Computed values

At the PBEsol level, Sn substituting for Pd (site 2 of 2) in TiAl3-type Pd3In [I4/mmm] (1 in 24) shows a density of states within about 0.4 eV of the Fermi level of 0.472 states/eV per atom.
At the r2SCAN+rVV10 level, a neutral La-site vacancy (V$_{La}$) in lanthanum rhodium silicide LaRhSi$_{2}$ [P2$_{1}$/m] (32-atom cell) shows a density of states within about 0.4 eV of the Fermi level of 0.454 states/eV per atom.
According to WC, the calcium rhodium germanide CaRhGe$_{2}$ [C2/m] has a density of states within about 0.4 eV of the Fermi level of 0.500 states/eV per atom.
At the TM level, intermetallic HfCo$_{2}$Ni$_{2}$Ga$_{3}$ [P$\bar{4}$m2] shows a density of states within about 0.4 eV of the Fermi level of 0.709 states/eV per atom.
At the PBEsol level, a neutral Pt-site vacancy (v$_{Pt}$) in intermetallic Nb$_{6}$VPt [I4/mmm] (32-atom cell) shows a density of states within about 0.4 eV of the Fermi level of 1.044 states/eV per atom.
According to LDA, a neutral Rh-site vacancy (V$_{Rh}$) in Al$_{3}$RhSc$_{2}$Si$_{2}$Y [Amm2] (36-atom cell) has a density of states within about 0.4 eV of the Fermi level of 0.411 states/eV per atom.
At the optPBE-vdW level, intermetallic TiMnCoPt [F$\bar{4}$3m] shows a density of states within about 0.4 eV of the Fermi level of 0.922 states/eV per atom, a spin polarisation near the Fermi level of -14.06 % and a largest spin moment on one atom of 3.501 μB.
At the HSE06 level, Ti at the Mn position (Ti$_{Mn}$) in lanthanum manganese iridium phosphide La$_{2}$MnIr$_{3}$P$_{4}$ [P$\bar{4}$m2] (1 in 4) shows a density of states within about 0.4 eV of the Fermi level of 0.285 states/eV per atom, a spin polarisation near the Fermi level of 3.94 %, a net spin moment of the cell of 12.07 μB and a largest spin moment on one atom of 4.126 μB.